DFT results

RPBE run on SnAu2La2As (P-6m2, #187) finished: average DOS within approximately ±0.2 eV of the Fermi level = 0.779 states/eV per atom
SevenNet-0 (machine-learned potential) run on GaAl3As2Sb2 (P3m1) finished: lowest optical phonon frequency at Γ (imaginary shown as negative) = 43.51 cm⁻¹
DFT-PBE run on Zr5NbN6 (P-3m1) finished: average DOS within approximately ±0.4 eV of the Fermi level = 0.357 states/eV per atom
Stillinger-Weber (force field) run on MoTe2, sheet finished: average in-plane Young's modulus of the sheet = 80.46 N/m